DFT results

With PBEsol+DMFT, we obtain for a neutral Rh vacancy in CoRh₂LaB (P4/mmm, #123) (30-atom host supercell) a long-time d-shell moment in the paramagnet (maximum over sites) of 0.753 Bohr magnetons and a largest equal-time local magnetic moment of any d shell of 1.520 Bohr magnetons.

Calculations on Al₂NiPtCo₂ (110) (P4mm, #99) (thickness t = 5.9 Å) with PBEsol+DMFT yield a long-time d-shell moment in the paramagnet (maximum over sites) of 1.198 Bohr magnetons, a largest equal-time local magnetic moment of any d shell of 1.694 Bohr magnetons and a ratio of the quasiparticle effective mass to the band mass of 2.433.

With PBEsol+DMFT, we obtain for the (100) surface of PtNi6Zn2 (C2/m) (7.6 Å film) a long-time d-shell moment in the paramagnet (maximum over sites) of 0.720 Bohr magnetons, a largest equal-time local magnetic moment of any d shell of 1.034 Bohr magnetons and a ratio of the quasiparticle effective mass to the band mass of 3.243.

With PBEsol+DMFT, we obtain for Zr₂TiHfO₂ (Pm, #6) a long-time d-shell moment in the paramagnet (maximum over sites) of 0.057 Bohr magnetons, a largest equal-time local magnetic moment of any d shell of 1.504 Bohr magnetons and a ratio of the quasiparticle effective mass to the band mass of 1.079.

Calculations on PdSiS₃ (C2/m, #12) with PBEsol+DMFT yield a long-time d-shell moment in the paramagnet (maximum over sites) of 0.004 Bohr magnetons and a largest equal-time local magnetic moment of any d shell of 0.795 Bohr magnetons.

Calculations on the (100) surface of ScMnRuSi2 (I-4m2) (3.9 Å film) with PBEsol+DMFT yield a long-time d-shell moment in the paramagnet (maximum over sites) of 3.668 Bohr magnetons and a largest equal-time local magnetic moment of any d shell of 3.786 Bohr magnetons.

Calculations on CoVSrP₂ (I4̄m2, #119) with PBEsol+DMFT yield a long-time d-shell moment in the paramagnet (maximum over sites) of 0.614 Bohr magnetons and a largest equal-time local magnetic moment of any d shell of 1.965 Bohr magnetons.

With PBEsol+DMFT, we obtain for Al₅PdCo₄ (P4/mmm, #123) a long-time d-shell moment in the paramagnet (maximum over sites) of 0.150 Bohr magnetons, a largest equal-time local magnetic moment of any d shell of 1.323 Bohr magnetons and a ratio of the quasiparticle effective mass to the band mass of 1.314.

With PBEsol+DMFT, we obtain for Ni3Sn-type InTi₃ a long-time d-shell moment in the paramagnet (maximum over sites) of 0.240 Bohr magnetons and a largest equal-time local magnetic moment of any d shell of 1.693 Bohr magnetons.

With PBEsol+DMFT, we obtain for a neutral Bi-on-As antisite in Pd5BiAs (P4/mmm) (28-atom cell) a long-time d-shell moment in the paramagnet (maximum over sites) of 0.026 Bohr magnetons and a largest equal-time local magnetic moment of any d shell of 0.713 Bohr magnetons.

Calculations on a neutral O interstitial in Sc2MnPt9 (P4/mmm) (24-atom cell) with PBEsol+DMFT yield a long-time d-shell moment in the paramagnet (maximum over sites) of 3.905 Bohr magnetons and a largest equal-time local magnetic moment of any d shell of 4.003 Bohr magnetons.

Calculations on a substitutional Mg dopant in fcc nickel (1 of 27 replaced) with PBEsol+DMFT yield a long-time d-shell moment in the paramagnet (maximum over sites) of 0.308 Bohr magnetons and a largest equal-time local magnetic moment of any d shell of 1.041 Bohr magnetons.

With PBEsol+DMFT, we obtain for AlRuVTa (110) (F4̄3m, #216) (thickness t = 4.4 Å) a long-time d-shell moment in the paramagnet (maximum over sites) of 2.271 Bohr magnetons and a largest equal-time local magnetic moment of any d shell of 2.781 Bohr magnetons.

With PBEsol+DMFT, we obtain for Co substituting for Cu in IrCuAl6 (P4/mmm) (1 in 4) a long-time d-shell moment in the paramagnet (maximum over sites) of 0.175 Bohr magnetons and a largest equal-time local magnetic moment of any d shell of 1.383 Bohr magnetons.

Calculations on a F atom occupying an O lattice site (site 4 of 5) in TiAlScO₅ (Cmc2₁, #36) (1 of 30 replaced) with PBEsol+DMFT yield a long-time d-shell moment in the paramagnet (maximum over sites) of 0.956 Bohr magnetons and a largest equal-time local magnetic moment of any d shell of 1.373 Bohr magnetons.

With PBEsol+DMFT, we obtain for Ge substituting for Cu in CuAl2O4 (Fddd) (1 in 4) a long-time d-shell moment in the paramagnet (maximum over sites) of 0.002 Bohr magnetons and a largest equal-time local magnetic moment of any d shell of 0.144 Bohr magnetons.

Calculations on Mo₃As (Pm3̄n, #223) with PBEsol+DMFT yield a long-time d-shell moment in the paramagnet (maximum over sites) of 0.063 Bohr magnetons, a largest equal-time local magnetic moment of any d shell of 1.755 Bohr magnetons and a ratio of the quasiparticle effective mass to the band mass of 1.106.

Calculations on Fe substituting for Mn in Zr2TiMnS6 (R3) (1 in 4) with PBEsol+DMFT yield a long-time d-shell moment in the paramagnet (maximum over sites) of 4.035 Bohr magnetons and a largest equal-time local magnetic moment of any d shell of 4.132 Bohr magnetons.

With PBEsol+DMFT, we obtain for TiPdNi2Ge2 (P4mm) a long-time d-shell moment in the paramagnet (maximum over sites) of 0.292 Bohr magnetons and a largest equal-time local magnetic moment of any d shell of 1.640 Bohr magnetons.

Calculations on neutral In on the Co site in In₂CoSc₃ (P4/mmm, #123) (24-atom host supercell) with PBEsol+DMFT yield a long-time d-shell moment in the paramagnet (maximum over sites) of 0.718 Bohr magnetons and a largest equal-time local magnetic moment of any d shell of 1.556 Bohr magnetons.

Calculations on MnPdNi4 (P-1) with PBEsol+DMFT yield a long-time d-shell moment in the paramagnet (maximum over sites) of 3.622 Bohr magnetons and a largest equal-time local magnetic moment of any d shell of 3.763 Bohr magnetons.

With PBEsol+DMFT, we obtain for Br substituting for N in MnN (Fm-3m) (1 in 16) (remark: not the ground state) a long-time d-shell moment in the paramagnet (maximum over sites) of 3.516 Bohr magnetons and a largest equal-time local magnetic moment of any d shell of 3.726 Bohr magnetons.

Calculations on a neutral Mn vacancy in Au₇Mn (I4/mmm, #139) (32-atom host supercell) with PBEsol+DMFT yield a long-time d-shell moment in the paramagnet (maximum over sites) of 3.959 Bohr magnetons and a largest equal-time local magnetic moment of any d shell of 4.026 Bohr magnetons.

Calculations on neutral Li in an interstitial position in CrIn₂ScS₆ (R3, #146) (40-atom host supercell) with PBEsol+DMFT yield a long-time d-shell moment in the paramagnet (maximum over sites) of 3.311 Bohr magnetons and a largest equal-time local magnetic moment of any d shell of 3.493 Bohr magnetons.